Simulation summary

compound  space group  theory  remark  result
tetragonal AlCo₃Mo₂  P4/mmm  DFT-LDA  doubtful: it includes the strain energy of another functional's geometry  formation enthalpy -0.25 eV atom⁻¹
Au2AlFeO4  R-3m  DFT (PBEsol)  doubtful  frequency of the lowest Γ-point optical mode (negative values denote imaginary frequencies) 59.87 cm-1
Zr2PtNiSi4  Pm  DFT (r2SCAN)  -  length of lattice vector a 6.039 Å; b 3.055 Å; length of lattice vector c 6.882 Å; ρ 7.173 g/cc; mean nearest-neighbour distance 2.496 Å; lattice angle β of the conventional cell 90.21 degrees
monoclinic TiHf₂Te₆  C2/m  MS-PBEl  -  density of states within about 0.2 eV of the Fermi energy 0.299 states/eV per atom